Calculated properties

- a-In–Ga–Zn–O with cation ratio In:Ga:Zn = 1:1:4, O atom (bonded to 2 In and 2 Zn; 3.60 Å from the defect) at an O vacancy (charge +2; the missing O was bonded to 1 In and 3 Zn; nearest metals Zn at 1.9 Å, Zn at 2.1 Å, In at 2.2 Å, Zn at 2.5 Å and Zn at 3.6 Å): LAK on r2SCAN geometries (remark: such values missed their lab check; a learned potential made the glass; the sign means little, as η is near 1) ¹⁷O quadrupolar coupling constant C_Q -1.78 MHz
- bare Pt(111), inhibitor layer of trimethoxy(propyl)silane (bound by Si(nPr)(OMe)3 → SiC6H15O3* + ½ H2), 1.67 nm² cell, 0.6 molecules per nm²: r2SCAN+rVV10 Φ 4.55 eV
- a-In–Ga–Zn–O with cation ratio In:Ga:Zn = 1:3:6, O atom (bonded to 2 Ga and 1 Zn; to 2 Ga and 2 Zn without the defect; 2.68 Å from the defect) at an O vacancy (charge +2; the missing O was bonded to 1 In, 1 Ga and 1 Zn; nearest metals Ga at 2.3 Å, Zn at 2.4 Å, In at 2.5 Å, Ga at 2.7 Å and Zn at 3.2 Å): r2SCAN (remark: not checked against measurements; a learned potential made the glass; without the cell's charged background, about 0.2 eV higher per unit of positive charge; with the core hole its sign may differ) initial-state O 1s binding energy relative to the average for oxygen in the defect-free film 0.15 eV, ΔE_B(O 1s, initial state) with respect to the same site in the defect-free cell -0.30 eV
- gas-phase reaction LaCp2(NHtBu) → LaCp2 + NHtBu: a collision-limit estimate on ωB97M(2)//PBE0-D3(BJ) (remark: not checked against measurements) common logarithm of an upper bound on the high-pressure-limit rate constant in s⁻¹ at 200 °C -21.9, common logarithm of an upper bound on the high-pressure-limit rate constant in s⁻¹ at 300 °C -14.7, common logarithm of an upper bound on the high-pressure-limit rate constant in s⁻¹ at 400 °C -9.6
- periodic bulk crystal of AlF3 (R-3c), etch reaction AlF3(s) + 2 CH3CN(g) → AlF3(CH3CN)2(g): rev-vdW-DF2//r2SCAN+rVV10 (remark: only r2SCAN+rVV10 has a lab check's verdict) overall ΔE per removed atom 1.10 eV
- tetragonal BaTiO3(001) film (space group P4mm) between two short-circuited RuO2-terminated SrRuO3(001) electrodes, 13 cation planes thick, ending in BaO, cubic perovskite SrRuO3 strained to fit the film, abrupt single-domain model, at the interface that the polarization points away from: r2SCAN+rVV10 (remark: not checked against measurements) number of contacts per unit area between film Ba and electrode Ru atoms 25.4 per nm², minimum distance between Ba in the film and Ru in the electrode 3.44 Å, average contact length d_avg from barium in the film to ruthenium in the electrode 3.44 Å, number of contacts per unit area between film Ba and electrode Sr atoms 6.4 per nm², minimum distance between Ba in the film and Sr in the electrode 3.96 Å, average contact length d_avg from barium in the film to strontium in the electrode 3.96 Å
- Cu(111) with adsorbed CH3CNCH3: rev-vdW-DF2 Bader charge on the adsorbate (net) -0.32 e, work function shift on adsorption at 1 adsorbate per 0.9 nm² -1.04 eV, highest harmonic vibrational frequency of the adsorbate 3036 cm-1
- NH* on the Mo/N-terminated β-Mo2N(001) surface: r2SCAN+rVV10//rev-vdW-DF2 (remark: the same calculation in rev-vdW-DF2 missed its lab check) E_f (vs. NH3(g), H2(g)) -0.77 eV
- Al3Pt2 (P-3m1), 0.2 atomic percent excess platinum: RPBE + transition-state theory with r2SCAN vibrations (remark: the same calculation in r2SCAN missed its lab check on diffusion in compounds; a lower path may exist) E_a of Al net-transport diffusivity (not tracer) at 300 °C, ⊥ c 1.64 eV, log10 of the mass-transport (not tracer) diffusion coefficient of Al in cm²/s at 100 °C in the basal plane -25.3, log10 of the mass-transport (not tracer) diffusion coefficient of Al in cm²/s at 300 °C in the basal plane -17.6, log10 of the mass-transport (not tracer) diffusion coefficient of Al in cm²/s at 400 °C in the basal plane -15.4
- CuAl2 (I4/mcm), P trapped at a vacancy of Cu, P next to 2 Cu and 8 Al, including the vacancy's formation, P taken from P2 gas, removed Cu referred to the pure element: PBEsol on rescaled r2SCAN geometries (remark: not checked against measurements) heat of solution without zero-point correction -0.40 eV, dissolution energy with r2SCAN zero-point correction -0.39 eV
- gas-phase dissociation TaCl2(OEt)⁺ → TaCl2⁺ + OEt: ωB97M-V//ωB97X-D3(BJ) (remark: not checked against measurements; a structure keeps a stray imaginary mode) dissociation energy at 0 K 5.98 eV
- gas-phase dissociative ionization e⁻ + Ga(CH2tBu)Cl2 → GaCl2 + CH2tBu⁺ (rearranged) + 2 e⁻: PBE0-D3(BJ)//ωB97X-D3(BJ) (remark: not checked against measurements) thermochemical threshold E_th(0 K) 9.46 eV